Calculated properties

Compound & Symmetry & Case & Functional & Remark & Result \\
\hline
GaNi8 & I4/mmm & - & SevenNet-l3i5 (machine-learned potential) & - & volume per atom 11.1 Å³ per atom \\
GaTaOCl4 & C2 & - & rVV10 & - & volume per atom 23.1 Å³ per atom \\
zinc metasilicate ilmenite & - & - & DFT (PBEsol) & doubtful & c-axis phonon thermal conductivity κ_ph at room temperature 7.881 W/m-K \\
SnSi3 & Cmcm & biaxial ε_∥ = -2%, (001) plane & PET-OMAD-S (machine-learned potential) & - & volume per atom 22.6 Å³ per atom \\
platinum & I4/mmm & - & EAM (force field) & - & ΔE vs. FCC 56.70 meV/atom \\
Zr3Se5Te & P3m1 & - & rVV10 & - & calculated band gap 0.00 eV \\
barium aluminum tantalate & P4/mmm & - & DFT-LDA & doubtful: it includes the strain energy of another functional's geometry & E_form -3.60 eV atom⁻¹ \\
Co2YLaGe2Si4 & Amm2 & - & GAM & - & volume per atom 15.7 Å³ per atom \\